Calculated properties

the rhombohedral CoPdNi5 (11-20) surface (space group R3m) (film thickness 3.8 Å) was studied in PBEsol, where its electron work function equals 4.6 eV.
A 2D sheet of tetragonal Nb3Se2 (space group I4/mmm) (layer count 3) was studied in rVV10, where its electron work function equals 4.1 eV.
Within PBEsol, the trigonal Pb3SSe2 (11-20) surface (space group P-3m1) (film thickness 6.4 Å) (remark: doubtful) is found to have an electron work function of 4.3 eV.
the orthorhombic Ag2Cu3Al8 (110) surface (space group Cmmm) (film thickness 6.8 Å) was studied in HSEsol, where its electron work function equals 4.5 eV.